Within the RPA on a reaction (on r2SCAN's orbitals, with some energies from r2SCAN), Sr2HgPb (space group #123) (reaction: uptake_N2) (remark: from its rivals) is found to have an energy given off on taking up N2 by the RPA of 0.27 eV per molecule.

Within the RPA on a reaction (on r2SCAN's orbitals, with some energies from r2SCAN), Zr2Ir3Pt3 (space group #99) (remark: from its rivals) is found to have an energy given off on taking up N2 by the RPA of 1.05 eV per molecule.